{"formula": "InTi₃₆MgSi₁₆N₁₈", "sg": "P-6m2", "xc": "r²SCAN", "shear modulus [GPa]": 122, "Young's modulus [GPa]": 300}
{"formula": "Mn₃O", "sg": "P4/nmm", "xc": "r²SCAN", "energy of formation [eV per atom]": -0.89}
{"formula": "CuBeGePN4", "sg": "I-4", "case": "(101) surface", "xc": "r²SCAN", "surface energy [J/m²]": 1.81}
{"formula": "Ta₂S", "sg": "P4/mmm", "xc": "r2SCAN+rVV10", "computed band gap [eV]": 0.00}
{"formula": "NaGeTaO5", "sg": "C2/c", "xc": "SCAN", "energy of formation [eV per atom]": -2.48}
{"formula": "Sc3Ru2ZnN", "sg": "Fd-3m", "xc": "r²SCAN", "volume [Å³ per atom]": 15.2}
{"formula": "Al₄Ti₁₂C₉", "sg": "C2/m", "xc": "r²SCAN", "energy of formation [eV per atom]": -0.84}
{"formula": "Zn₂CuSr₃Si₃", "sg": "Cmcm", "xc": "r²SCAN", "net moment [μB per atom]": 0.00}
{"formula": "BeZnSi₂N₄", "sg": "I-4", "case": "(101) surface plane", "xc": "r²SCAN", "remark": "may be polar", "surface energy [J/m²]": 3.00}
{"formula": "Al₃Zn₃Sr₄Si₁₇", "sg": "R3c", "case": "(02-21) surface plane", "xc": "r²SCAN", "surface energy [J/m²]": 0.82}
{"formula": "V₃InCd₂Ag₂O₁₂", "sg": "Cc", "case": "(010) surface plane", "xc": "r²SCAN", "ionization potential [eV]": 6.30}
{"formula": "Ir₂Ge₅", "sg": "C2/c", "case": "(20-1) surface plane", "xc": "r²SCAN", "surface energy [J/m²]": 0.96}
{"formula": "AuNi₃N", "sg": "Pm-3m", "case": "(111) surface plane", "xc": "r²SCAN", "work function [eV]": 5.33}
{"formula": "Ba5MgSc2W2O15", "sg": "R-3m", "xc": "HSE06", "energy of formation [eV per atom]": -2.99}
{"formula": "ordered ThGe₀.₅Si₁.₅", "sg": "Imm2", "case": "(112) surface plane", "xc": "RPBE", "adsorption energy of N by RPBE [eV]": -1.20}
{"formula": "LiVO₃·H₂O", "sg": "P1", "xc": "r2SCAN+rVV10", "shear modulus [GPa]": 28, "Young's modulus [GPa]": 74}